DFT results

an As vacancy near the interface of Al2O3 on Ga-terminated GaAs(001), 1.7 Å into the GaAs from interface 1, the upper cation-terminated (001) face of GaAs against Al2O3, at a site bonded to 4 Ga by HISS (remark: one site in one model; a metastable level in HSE06; the defect moves or rebonds away from this site; includes a wider rearrangement of the stack; not converged with the cell's size; the same calculation in HSE06 missed its lab check) => ε(0/-1) − E_VBM, GaAs 1.13 eV